First-principles data

Compound  Space group  Case  Theory  Remark  Result
WMoSeTe3  -  Bi substituting for Te (site 1 of 3) in a sheet, 1 in 18  r²SCAN  doubtful  work function 5.18 eV
Hf4Zr3C7  R-3m  -  r²SCAN  -  lattice constant a 3.302 Å; lattice constant c 56.65 Å
Ca2FeReO6 (010)  P21/c  5.5 Å film  GGA-PBEsol  doubtful: differences from other cells or methods may come from unequal k-meshes, smearings or other settings  largest spin moment on one atom 2.865 μB
SrMg2O3 (100)  Immm  8.3 Å film  MACE-MPA-0 (machine-learned potential)  -  surface energy 1.31 J/m²
ordered Mg0.4Cd0.6S0.8Se0.2  R3m  -  GGA-PBEsol  -  elastic constant C13 39.91 GPa; elastic constant C33 90.24 GPa; elastic constant C44 14.49 GPa; Poisson's ratio (Hill average) 0.364
Li2NiO6I  R3  -  HISS  -  largest spin moment on one atom 1.303 μB
Zr2AgS4  I41/amd  hafnium replacing zirconium, 1 in 8  AM05  -  substitution energy 0.08 eV
h-gallium monotelluride  -  beryllium replacing gallium, 1 in 16  r2SCAN+D3(BJ)  -  substitution energy 0.78 eV
Co7Ga  Fm-3m  Ge substituting for Ga, 1 in 4  GGA-PBEsol  -  density of states within about 0.4 eV of the Fermi level 1.393 states/eV per atom; spin polarisation near the Fermi level -53.42 %; largest spin moment on one atom 1.537 μB
RhSbS3  P21/m  two-dimensional structure, 2 layers  r2SCAN+D3(BJ)+SOC  -  electron affinity 4.81 eV
Nb5WMn4 (101)  P4/mmm  6.0 Å film  GGA-PBEsol  -  distance between the film's outermost nuclei 5.146 Å
La4PtNi2Pd  Pmm2  -  GGA-PBEsol  -  formation energy -0.60 eV per atom